Computed values

When an O atom (neighbours Zn at 2.04 Å (which has 4 O), In at 2.08 Å (5 O), In at 2.14 Å (5 O), In at 2.16 Å (6 O)) in amorphous InGaZnO₄ with a low mass density of 5.24 g cm⁻³ (quenched structure 4, no defects, broadening of 1 eV, energy axis shifted so the ZnO peak matches experiment) is calculated with r2SCAN with half a core hole (remark: not checked against measurements; a learned potential made the glass), the X-ray absorption cross-section σ at O K-edge peak 1 of 2 is 1.03 Mb and the oxygen K-edge photoabsorption cross section at peak 2 of 2 is 1.00 Mb.